Simulation summary

[r²SCAN molecular dynamics] bare (0001) face of Ru, one impact of a neutral 75 eV Ar atom, incident along the normal, aimed at a point 0.1 Å from the highest Ru atom, on a line that passes 0.10 Å from Ru at the top and 1.48 Å from Ru 2.0 Å below the top, slab at 0 K, depths below the host's highest atom, negative above it (remark: one trajectory, not a mean): kinetic energy carried by the projectile 22.7 fs into the trajectory = 13.96 eV, kinetic energy carried by the projectile 29.4 fs into the trajectory = 17.69 eV, kinetic energy carried by the projectile 36.4 fs into the trajectory = 18.35 eV, kinetic energy carried by the projectile 43.3 fs into the trajectory = 18.46 eV, kinetic energy carried by the projectile 50.2 fs into the trajectory = 18.46 eV
[r²SCAN] alpha-Al2O3 [R-3c], C on O's site next to interstitial H, net spin 1 μB at charge -2 and 0 μB at charge -3 (remark: one charge is never the lowest (negative U); the pair isn't bound at some charges; such energies were too low in their lab check): vertical transition energy for radiative electron capture, initial charge state -2 = 0.13 eV, optical ionization energy (vertical) for electron detrapping from charge -3 = 4.57 eV, vertical emission energy for recombination of a valence band hole with the defect in charge state -3 = 2.58 eV, vertical excitation energy from the VBM to the defect level, initial charge state -2 = 7.03 eV
[r²SCAN] HfO2 [Pca21], interstitial Ag (remark: this charge state isn't settled): nearest-neighbour distance dNN of Ag (neighbour: O), charge -5 = 2.22 Å
[HSE06 ΔSCF on r²SCAN+rVV10 geometries] α-cristobalite SiO2(101) with 4.9 single silanols per nm², C atom (bonded to 3 H and C; one of 4 alike) of intact adsorbed Ti(OEt)4, coverage 0.61 per nm² (remark: not checked against measurements): core-level C 1s binding-energy shift (relative to C bonded to 3 H and C in gaseous Ti(OEt)4) = -0.37 eV
[r²SCAN ΔSCF on r²SCAN+rVV10 geometries] pristine MgO (100) facet, C atom (in C5HF6O2; bonded to 3 F and C; one of 2 alike) of reacted hexafluoroacetylacetone (enol) (split into C5HF6O2 (on Mg) and H (on O)), coverage 0.71 per nm² (remark: not checked against measurements; other products may be lower): initial-state part of the C 1s shift (relative to C bonded to 3 F and C in gaseous Hhfac, a mean over 2 such atoms) = -0.62 eV
[LAK on r²SCAN geometries] amorphous In-Ga-Zn oxide (In:Ga:Zn = 4:1:1), O atom (bonded to 2 In and 1 Ga; 3.76 Å from the defect) at interstitial H (charge +1; as a hydroxyl; nearest metals In at 2.5 Å, In at 2.5 Å, In at 2.8 Å, In at 3.0 Å and In at 3.3 Å) (remark: such values missed their lab check; a learned potential made the glass): ¹⁷O quadrupole coupling C_Q (eQV_zz/h) = 5.43 MHz
[r²SCAN] 4H-silicon carbide, Ge–F defect pair (Ge_Si–F_i), 4H polytype, charge -1, on the Si site with 4 C at 1.88 to 1.89 Å, atom: F with 3 Si at 1.87 Å and 6 C at 2.27 to 2.30 Å, part of the defect: ground-state partial charge on fluorine from Bader analysis = -0.98 e
[HSE06] ordered In0.25Al0.75As [P-43m, No. 215], Al-site Li (Li_Al), an ordered alloy (remark: may be too deep; not converged with the cell's size): transition level ε(0/−) measured from the VBM = 0.34 eV, transition level ε(0/−) measured down from the CBM = 1.81 eV, transition level ε(−/2−) measured from the VBM = 0.60 eV, transition level ε(−/2−) measured down from the CBM = 1.55 eV